DFT results

MgNiP2O7 [P1]
functional: r2SCAN+U
V/N: 10.7 Å³ per atom

KNaLiP7 [P2_12_12_1]
functional: r²SCAN
calculated E_gap: 2.46 eV